Computed values

GGA-PBEsol predicts that LuScCuZn in No. 129 has a formation energy of -0.3 eV/atom.

r²SCAN gives Li₂HgO₂ in No. 70 a formation energy of -1.4 eV/atom.

r²SCAN+rVV10 gives Cs3FeO3 in C2/m a formation energy of -1.6 eV/atom.

HSEsol gives Hg₂MoSe₂ in No. 160 a formation energy of -0.4 eV/atom.

r²SCAN predicts that NaBS₂O₈ in No. 16 has a formation energy of -1.7 eV/atom.

r²SCAN+U predicts that PbMnO₃ in No. 62 has a formation energy of -1.6 eV/atom.

r²SCAN+rVV10 gives Rb2KYBr6 in P21/c a formation energy of -2.1 eV/atom.

HSE predicts that RbBiF6 in R-3 has a formation energy of -2.3 eV/atom.

HSE gives CaSm₂BeO₅ in No. 19 a formation energy of -3.3 eV/atom.

r²SCAN+rVV10 gives CsIF in I4/mmm a formation energy of -2.0 eV/atom.

optB86b-vdW gives PrHCl2 in P63/mmc a formation energy of -1.9 eV/atom.

HSE06+D3 predicts that SnF2 in P41 has a formation energy of -2.3 eV/atom. Measurements on SnF2 (C2/c) find a formation enthalpy of -648.5 kJ/mol (298.15 K).